First-principles data

Au2GaSb [R3m] by r²SCAN -> nearest neighbours (Au–Ga) 2.65 Å, nearest neighbours (Au–Sb) 2.86 Å